Simulation summary

face-centered cubic Sn(111) slab, t_film = 13.9 Å by DFT-r2SCAN => DOS near EF (about ±0.2 eV) 0.483 states/eV per atom